Simulation summary

With TPSS, we obtain for NRuTa (space group #129) (remark: doubtful: it includes the strain energy of another functional's geometry) an enthalpy of formation of -0.59 eV/atom.